1. Hf4SeS (P-6m2), Ti substituting for Hf (3-fold site), 1 in 16: r²SCAN+SOC substitution energy 0.3 eV
2. CsRbNa₂SeS (Imm2): GGA-PBEsol energy of mixing from CsRbNa2S2 and CsRbNa2Se2 in the P4mm structure 3.788 meV/atom, hole mass (harmonic mean over directions) 1.137 m_e